r2SCAN+rVV10 gives cubic Sr<sub>2</sub>Ge (Fm-3m) a ΔE<sub>f</sub> of -0.64 eV atom⁻¹.

r2SCAN+rVV10 gives triclinic Ga<sub>4</sub>P<sub>4</sub>Se<sub>3</sub>S<sub>13</sub> (P1) a ΔE<sub>f</sub> of -0.48 eV atom⁻¹.